Formula, System, Theory, Remark, Result
"fluorine-modified monoclinic HfO₂(-111) (formerly bare, O substituted by 2 F, 10.7 per nm²)", "recoil ejection of HfF5 from the surface, kick along the outward normal to the group HfF5 as a whole with ligands that it shared with its neighbours, which has 2 Hf-F and 3 F-Hf bonds to the surface and whose Hf lies 1.89 Å below the highest atom, 1.31 nm² cell at 0 K, one trajectory after a recoil of 8.789 eV, the departing fragment being the kicked atoms with any ligands that hung on them, less any that have broken away", r2SCAN molecular dynamics, "may be off, as the trajectory didn't conserve energy well", normal kinetic energy of the departing fragment at 23.04 fs 6.77 eV; normal kinetic energy of the departing fragment at 47.04 fs 4.44 eV; normal kinetic energy of the departing fragment at 80.04 fs 2.61 eV; normal kinetic energy of the departing fragment at 121.62 fs 1.36 eV; normal kinetic energy of the departing fragment at 177.3 fs 1.07 eV; normal kinetic energy of the departing fragment at 242.74 fs 0.72 eV
"OH-bearing amorphous Al₂O₃ in reconstructed form, with HF added at 7.2 per nm²", "recoil ejection of AlF2 from the surface, centre-of-mass kick of 11.28 eV on AlF₂ along the outward normal, anchored by 1 Al-O and 2 Al-F bonds, Al 1.99 Å under the highest atom, 1.11 nm² cell, 0 K, one trajectory, fragment defined as the kicked atoms plus attached ligands, excluding any that came off", r2SCAN molecular dynamics, "may be off, as the trajectory didn't conserve energy well; a learned potential made the glass", normal kinetic energy of the departing fragment at 10.3 fs 9.53 eV; normal kinetic energy of the departing fragment at 19.3 fs 7.28 eV; normal kinetic energy of the departing fragment at 31.3 fs 4.88 eV; normal kinetic energy of the departing fragment at 46.3 fs 2.98 eV; normal kinetic energy of the departing fragment at 62.8 fs 2.64 eV; normal kinetic energy of the departing fragment at 82.3 fs 1.85 eV